First-principles data

formula, symmetry, system, theory, result
LiAlO2, P41212, -, r²SCAN+rVV10, calculated width of the largest electronic gap close to E_F 5.342 eV; calculated occupied-unoccupied gap 5.342 eV
K2MnV2O7, P-421m, "Ti substituting for V, 1 in 4", GGA-PBEsol, substitutional energy -0.82 eV
ilmenite TiNiO3, -, "(10-11) slab, 8.4 Å thick layer", HSE03, ionization energy 6.99 eV
Ba2TiMnSb4, I-4m2, -, PET-OMat-S (machine-learned potential), ΔH_f -0.58 eV/atom
SrCeO3, P3m1, "(11-20) surface, 3.9 Å film", GGA-PBE, surface energy 0.68 J m⁻²
Zr2HfN3, "Pmmn, #59", "(010) slab, 9.2 Å thick layer", MACE-MPA-0 (machine-learned potential), surface energy 1.38 J m⁻²
CuCo, "R-3m, #166", "(11-20) slab, 7.4 Å thick layer", GGA-PBE, density of states N(E) averaged over approximately E_F ± 0.2 eV 0.971 states/eV per atom; near-E_F spin polarization -65.87 %; highest spin moment of any atom 1.779 μB
NiWSi, "Amm2, #38", "gold dopant on a nickel site (next to 6 Si), Au doping level: 8.33%", vdW-DF-cx, density of states N(E) averaged over approximately E_F ± 0.4 eV 0.603 states/eV per atom